- a Si dangling bond (backed by two C and one N) near the interface of nitrided SiO2 on 4H-SiC(11-20), 0.6 Å into the 4H-SiC from interface 1, total charge -1, reaction: Si-H + H in a bond of the channel → bare Si + H2: HSE06 (remark: one path at one site in one model; this method missed its lab check) energy of the initial state relative to the neutral dangling bond alone, H2 in the gas and an electron at the conduction edge of 4H-SiC 1.18 eV, energy of the final state relative to the neutral dangling bond alone, H2 in the gas and an electron at the conduction edge of 4H-SiC -0.12 eV